According to r2SCAN meta-GGA, Ir1 Pd3 in I4/mmm has a unscreened plasma energy of free electrons of 5.42 eV, a least unscreened plasma energy over polarisations of 3.99 eV, a plasmonic quality −ε1/ε2 at 633 nm of 0.93, a sunlight absorbed by an opaque piece of 21 %, a daylight through a 10 nm film of 14 % and a width of hyperbolic range of 0.00 eV. According to r2SCAN+rVV10, Ba2 Ga1 in I4/mmm has a unscreened plasma energy of free electrons of 3.58 eV, a least unscreened plasma energy over polarisations of 2.38 eV, a lowest plasmon of 8.69 eV, a plasmonic quality −ε1/ε2 at 633 nm of 0.34, a sunlight absorbed by an opaque piece of 44 % and a daylight through a 10 nm film of 41 %. At the r2SCAN meta-GGA level, La2Pd2GeP in P-6m2 shows a unscreened plasma energy of free electrons of 3.12 eV, a least unscreened plasma energy over polarisations of 1.18 eV, a lowest plasmon of 13.76 eV, a sunlight absorbed by an opaque piece of 52 %, a daylight through a 10 nm film of 40 % and a width of hyperbolic range of 0.21 eV. At the r2SCAN meta-GGA level, Pt8 Ru1 in I4/mmm shows a unscreened plasma energy of free electrons of 6.71 eV, a least unscreened plasma energy over polarisations of 6.65 eV, a plasmonic quality −ε1/ε2 at 633 nm of 0.86, a sunlight absorbed by an opaque piece of 23 %, a daylight through a 10 nm film of 15 % and a width of hyperbolic range of 0.00 eV. According to r2SCAN meta-GGA, Ir1 Rh6 Zn1 in C2/m has a unscreened plasma energy of free electrons of 3.82 eV, a least unscreened plasma energy over polarisations of 3.72 eV, a plasmonic quality −ε1/ε2 at 633 nm of 1.0, a sunlight absorbed by an opaque piece of 21 %, a daylight through a 10 nm film of 11 % and a width of hyperbolic range of 0.00 eV. At the r2SCAN meta-GGA level, Au3 Ca2 In1 in Imm2 shows a unscreened plasma energy of free electrons of 4.83 eV, a least unscreened plasma energy over polarisations of 4.29 eV, a lowest plasmon of 9.47 eV, a plasmonic quality −ε1/ε2 at 633 nm of 0.79, a sunlight absorbed by an opaque piece of 34 % and a daylight through a 10 nm film of 49 %. At the r2SCAN meta-GGA level, Ba2ZnIn3Al4 in P-4m2 shows a unscreened plasma energy of free electrons of 3.69 eV, a least unscreened plasma energy over polarisations of 1.90 eV, a lowest plasmon of 11.27 eV, a sunlight absorbed by an opaque piece of 41 %, a daylight through a 10 nm film of 15 % and a width of hyperbolic range of 0.00 eV. According to r2SCAN meta-GGA, Ni12Cu2Si7 in P-6 has a unscreened plasma energy of free electrons of 4.26 eV, a least unscreened plasma energy over polarisations of 3.97 eV, a lowest plasmon of 19.30 eV, a plasmonic quality −ε1/ε2 at 633 nm of 0.14, a sunlight absorbed by an opaque piece of 43 % and a daylight through a 10 nm film of 29 %. At the r2SCAN meta-GGA level, Ca2 Mg1 Zn16 in R3m shows a unscreened plasma energy of free electrons of 4.88 eV, a least unscreened plasma energy over polarisations of 4.76 eV, a lowest plasmon of 11.80 eV, a plasmonic quality −ε1/ε2 at 633 nm of 0.39, a sunlight absorbed by an opaque piece of 27 % and a daylight through a 10 nm film of 13 %. At the r2SCAN meta-GGA level, Th1 Y2 in R-3m shows a unscreened plasma energy of free electrons of 4.13 eV, a least unscreened plasma energy over polarisations of 3.56 eV, a lowest plasmon of 12.26 eV, a plasmonic quality −ε1/ε2 at 633 nm of 0.14, a sunlight absorbed by an opaque piece of 33 % and a daylight through a 10 nm film of 15 %. At the r2SCAN meta-GGA level, Ag3 Pt2 Sc4 in P-3m1 shows a unscreened plasma energy of free electrons of 3.36 eV, a least unscreened plasma energy over polarisations of 2.57 eV, a lowest plasmon of 11.79 eV, a plasmonic quality −ε1/ε2 at 633 nm of 0.73, a sunlight absorbed by an opaque piece of 39 % and a daylight through a 10 nm film of 45 %. According to r2SCAN meta-GGA, Au2 Sn2 Y1 in P21/m has a unscreened plasma energy of free electrons of 3.72 eV, a least unscreened plasma energy over polarisations of 2.42 eV, a lowest plasmon of 12.62 eV, a plasmonic quality −ε1/ε2 at 633 nm of 0.18, a sunlight absorbed by an opaque piece of 37 % and a daylight through a 10 nm film of 20 %. At the r2SCAN meta-GGA level, Ga1 Pd6 Sc2 in R-3m shows a unscreened plasma energy of free electrons of 4.55 eV, a least unscreened plasma energy over polarisations of 3.51 eV, a lowest plasmon of 8.67 eV, a sunlight absorbed by an opaque piece of 40 %, a daylight through a 10 nm film of 18 % and a width of hyperbolic range of 0.00 eV. According to r2SCAN meta-GGA, La6Ag5Au in Cmmm has a unscreened plasma energy of free electrons of 4.52 eV, a least unscreened plasma energy over polarisations of 4.35 eV, a lowest plasmon of 10.59 eV, a plasmonic quality −ε1/ε2 at 633 nm of 0.21, a sunlight absorbed by an opaque piece of 41 % and a daylight through a 10 nm film of 33 %. According to r2SCAN+rVV10, Ag1 Se4 Sn3 in I4/mmm has a unscreened plasma energy of free electrons of 3.58 eV, a least unscreened plasma energy over polarisations of 3.38 eV, a lowest plasmon of 15.66 eV, a sunlight absorbed by an opaque piece of 49 %, a daylight through a 10 nm film of 17 % and a width of hyperbolic range of 0.00 eV. According to r2SCAN meta-GGA, Sc2 Se1 Si1 in R-3m has a unscreened plasma energy of free electrons of 2.65 eV, a least unscreened plasma energy over polarisations of 2.34 eV, a lowest plasmon of 17.34 eV, a sunlight absorbed by an opaque piece of 55 %, a daylight through a 10 nm film of 37 % and a width of hyperbolic range of 0.00 eV. According to r2SCAN meta-GGA, LuAg6O8Cl in Fm-3m has a unscreened plasma energy of free electrons of 2.16 eV, a sunlight absorbed by an opaque piece of 70 %, a daylight through a 10 nm film of 55 % and a mean interband ε2 from 800 to 2500 nm of 4.6. According to r2SCAN meta-GGA, In1 La1 Pt2 in P63/mmc has a unscreened plasma energy of free electrons of 4.65 eV, a least unscreened plasma energy over polarisations of 3.89 eV, a lowest plasmon of 12.08 eV, a plasmonic quality −ε1/ε2 at 633 nm of 0.39, a sunlight absorbed by an opaque piece of 40 % and a daylight through a 10 nm film of 39 %. According to r2SCAN meta-GGA, Ca2 Ga3 Sn1 Zn4 in P-4m2 has a unscreened plasma energy of free electrons of 5.64 eV, a least unscreened plasma energy over polarisations of 4.70 eV, a lowest plasmon of 12.83 eV, a sunlight absorbed by an opaque piece of 39 %, a daylight through a 10 nm film of 19 % and a width of hyperbolic range of 0.00 eV. According to r2SCAN meta-GGA, As1 Ni1 Pd1 in P4/nmm has a unscreened plasma energy of free electrons of 4.68 eV, a least unscreened plasma energy over polarisations of 4.45 eV, a lowest plasmon of 17.20 eV, a sunlight absorbed by an opaque piece of 43 %, a daylight through a 10 nm film of 29 % and a width of hyperbolic range of 0.00 eV. According to r2SCAN meta-GGA, Hf2 In3 in P4/m has a unscreened plasma energy of free electrons of 3.69 eV, a least unscreened plasma energy over polarisations of 2.97 eV, a lowest plasmon of 13.40 eV, a sunlight absorbed by an opaque piece of 44 %, a daylight through a 10 nm film of 20 % and a width of hyperbolic range of 0.00 eV. According to r2SCAN meta-GGA, Au2 Ni4 Sn7 in C2/m has a unscreened plasma energy of free electrons of 4.83 eV, a least unscreened plasma energy over polarisations of 3.22 eV, a lowest plasmon of 14.22 eV, a plasmonic quality −ε1/ε2 at 633 nm of 0.11, a sunlight absorbed by an opaque piece of 36 % and a daylight through a 10 nm film of 19 %. According to r2SCAN meta-GGA, Ag1 Cu1 Mg2 in Fm-3m has a unscreened plasma energy of free electrons of 8.59 eV, a lowest plasmon of 9.51 eV, a plasmonic quality −ε1/ε2 at 633 nm of 0.52, a sunlight absorbed by an opaque piece of 18 %, a daylight through a 10 nm film of 20 % and a mean interband ε2 from 800 to 2500 nm of 13. According to r2SCAN meta-GGA, Bi1 Ca1 Pd14 in P4/mmm has a unscreened plasma energy of free electrons of 3.15 eV, a least unscreened plasma energy over polarisations of 2.75 eV, a plasmonic quality −ε1/ε2 at 633 nm of 0.54, a sunlight absorbed by an opaque piece of 33 %, a daylight through a 10 nm film of 25 % and a width of hyperbolic range of 0.00 eV.